First-principles data

CsAuSe₂S in C2/c / r2SCAN+rVV10 shifted to the HSE06 gap / calculated absorption onset relative to the band gap: 0.27 eV / energy at which direct absorption first reaches 10 per micrometre: 2.64 eV / α_direct at λ = 589 nm: 0.00 per μm / η_max of an ideal 0.5 μm thick solar cell (direct transitions only): 13.3 %
La₄As₃S in Cmmm / r2SCAN+rVV10 / volume per atom: 28.4 Å³/atom
SrSnBr4 in C2/m / r2SCAN+rVV10 / ΔHf: -1.57 eV atom⁻¹
W₂MoSi₆ in C222 / r2SCAN / bulk/shear modulus ratio: 1.40 / longitudinal wave speed cL: 7.21 km s⁻¹ / shear wave velocity: 4.36 km s⁻¹ / mean acoustic wave velocity: 4.82 km s⁻¹ / θD: 605 K / minimum lattice thermal conductivity κ_min: 1.6 W/(m·K)